Calculated properties

[r2SCAN+rVV10] tetragonal ZnSnAs2 (100)/tetragonal MgSiAs2 (001) stack: distance between the closest film and substrate atoms = 2.36 Å
[r2SCAN+rVV10] Ba(110) on Ti-ended Ti2AlN(0001) (211 MAX structure): work of separation W_sep = 2.03 J m-2, adhesion work (no more than twice the surface energy of the metal) = 0.80 J m-2, Young contact angle θY = 0 °, film–substrate separation = 3.05 Å
[r2SCAN+rVV10 with HSE06 band edges] perovskite NdScO3 (100) on a rhombohedral BaTiO3 (11-20) substrate (remark: 4f levels left out): valence-band offset (NdScO3 minus BaTiO3) = -0.02 eV, conduction-band offset (NdScO3 minus BaTiO3) = 2.44 eV
[r2SCAN+rVV10] cubic HoTe (100)/trigonal Ni2In3 (01-11) stack: work of separation W_sep = 1.26 J m-2, shortest nearest-neighbor distance across the interface = 2.79 Å, work function of HoTe minus that of Ni2In3 = -1.03 eV
[r2SCAN+rVV10] tetragonal Cu2HgSiTe4 (001)/cubic SrTiO3 (100) stack: work of separation W_sep = 0.65 J m-2, shortest nearest-neighbor distance across the interface = 1.92 Å, interfacial dipole energy = 1.92 eV
[r2SCAN+rVV10 with HSE06 band edges] rhombohedral ZnGeO3 (0001) on a rhombohedral CaCO3 (0001) substrate: valence-band offset (ZnGeO3 minus CaCO3) = 0.12 eV, conduction-band offset (ZnGeO3 minus CaCO3) = -2.55 eV
[r2SCAN meta-GGA] Bi-on-Ge or Bi-on-Si substitutional defect at the interface of SiO2 on (001) Si0.5Ge0.5, impurity sheet density 1.62×10¹⁴ cm⁻² (remark: energies inside the insulator are largely the cost of charging the slab; an idealized interface; this method failed its lab check): ΔE (substituting for Si in bulk Si0.5Ge0.5, relative to the main interface site) = 0.06 eV, ΔE (substituting for Ge in bulk Si0.5Ge0.5, relative to the main interface site) = 0.02 eV, energy at the Si site in the sixth atomic layer of Si0.5Ge0.5 relative to the main interface site = 0.10 eV, relative energy (substituting for Si in atomic layer 3 of Si0.5Ge0.5, vs. main interface site) = 0.09 eV, relative energy (substituting for Ge in atomic layer 3 of Si0.5Ge0.5, vs. main interface site) = 0.00 eV, energy change on moving the impurity from the main interface site to the Si site in the first atomic layer of Si0.5Ge0.5 = 1.76 eV
[r2SCAN+rVV10] cubic La2O3 (110)/fcc Au (110) stack (remark: this method missed its lab check): total (electronic + ionic) dielectric constant of the film's bulk phase along the interface normal = 16.6, bulk high-frequency dielectric constant of the film material along the film normal = 4.03
[r2SCAN meta-GGA] a-ZnZrO3/4H-SiC (remark: a learned potential made the glass): volumetric mass density of the gate dielectric = 5.281 g/cm³, ε∞ of the gate dielectric = 4.178
[r2SCAN with HSE06 band edges] Sc3CoC4 on ZnTe(001) (remark: this method failed its lab check): n-type SBH = 0.87 eV, p-type SBH = 1.09 eV
[a dielectric-dependent hybrid with spin–orbit coupling] SrSnO3/BaHf0.75Sn0.25O3 heterojunction on a (001) SrSnO3 substrate (remark: this method failed a lab check: barrier for electrons): conduction-band offset (BaHf0.75Sn0.25O3 minus SrSnO3) = 2.188 eV
[r2SCAN with HSE06 band edges] Tl on CdTe(110) (remark: this method failed a lab check: a barrier's change between two contacts on one III–V crystal; this method failed a lab check: a barrier's change between two nitrides or other such compounds on Si or Ge): n-type SBH = 0.30 eV, p-type SBH = 0.95 eV